With PET-OMat-S (machine-learned potential), we obtain for β1-Ni<sub>3</sub>Si a min. optical phonon freq. at Γ (imag. as negative) of 190.8 cm⁻¹. With PBE+D3(BJ), we obtain for BiSbSTe<sub>2</sub> [R3m, no. 160] a B<sub>0</sub> of 39 GPa.